Computed values

single H trapped at an O vacancy in amorphous In–W–O with an In:W cation ratio of 5:1, averaged across sites | HISS (remark: a learned potential made the glass; not checked against measurements; only 6 of 12 sites gave a value) | reaction energy per H of filling the vacancy from H2 gas (negative if favourable) (charge +2 when empty and +1 when filled, Fermi level at the conduction band minimum) -1.02 eV